W(110) (clean surface), surface W atom (bonded to 10 W, and to I of the adsorbate; level with the adsorbate-free surface's top heavy atom; one of 6 alike) beside reacted TiI4 (split into I3Ti (on W) and I (on W)), coverage = 0.88/nm2 / r²SCAN ΔSCF on r²SCAN+rVV10 geometries (remark: its lab check passed, but had no case like this; other products may be lower) / W 4f7/2 BE (vs. E$_F$, one-point calibration to experiment): 31.17 eV / ΔE$_B$(W 4f7/2) relative to the substrate line: -0.22 eV / initial-state contribution to the W 4f7/2 core-level shift relative to the substrate peak: -0.06 eV / final-state relaxation term in BE(W 4f7/2) − BE(substrate W 4f7/2): -0.16 eV